DFT results

orthorhombic intermetallic Gd₄PtHg₂Ga (Pmmm, no. 47) was studied in r2SCAN, where its average volume per atom equals 24.2 Å3/atom. Pd2Pt6In (Imm2) (+1.5% biaxial strain in the (100) plane) was studied in r2SCAN, where its average volume per atom equals 15.7 Å3/atom. Within PBEsol, rhombohedral niobium tungsten sulfide Nb₃WS₆ (R3, no. 146) is found to have an average volume per atom of 17.2 Å3/atom. Within PBEsol, ZrSiC2 (Pmc21) is found to have an average volume per atom of 12.7 Å3/atom.